* MgZn3S4 (space group P-43m), S(i): r2SCAN with HSE06 band edges unpaired electrons (charge +2) 0.00, unpaired electrons (charge +1) 1, unpaired electrons (charge 0) 0.00, unpaired electrons (charge -1) 1, unpaired electrons (charge -2) 0.00
* ZnCrF6 (space group R-3), (0001) facet, half a plane of Zn termination above 3 F: r2SCAN+U moment within spheres of topmost atoms (Cr) 1.55 μB
* V2Se (space group C2/m), (001) surface, ending in VSe over Se: r2SCAN meta-GGA surface energy 0.51 J/m2
* WO(P2O7) (space group Pnma): r2SCAN+rVV10 layer thickness between outermost nuclei 8.44 Å, layer spacing in the crystal 8.18 Å, shortest contact between layers 2.75 Å